1. GeH4 adsorbed on bare Ta(110), coverage 0.81 per nm², reacted: split into GeH (on Ta) and 3 × H (on Ta), 3 Ge-H bonds opened: RPBE d_min(Ge_ads-Ta_surf) 2.61 Å